amorphous gallium-zinc oxide (2:1 Ga:Zn), Zn atom (bonded to 4 O at 1.93 to 2.11 Å), defect-free quenched configuration #8
functional: LAK on r2SCAN geometries
remark: such values missed their lab check; a learned potential made the glass
C_Q (e²qQ/h) of ⁶⁷Zn: 20.7 MHz